Computed values

At the r2SCAN meta-GGA level, SnMgSe2 (P63mc) shows a calculated bandgap energy of 1.2 eV.
According to PET-MAD-S 1.6 (machine-learned potential), In4NP2As (Pm) has an elastic-constant Debye temperature TD of 285.6 K.
At the GGA-PBEsol level, GaSnTi₄ (P-6m2, no. 187) (-3% (11-20) biaxial strain) shows a density of states N(E) averaged over approximately EF ± 0.2 eV of 0.955 states/eV per atom, an E(ε) − E(0) of 23.85 meV atom⁻¹ and an average in-plane normal stress (+ tensile, − compressive) of -8.400 GPa.
According to SOGGA, HfO₄W (I4₁md, no. 109) has an E_form of -2.6 eV per atom.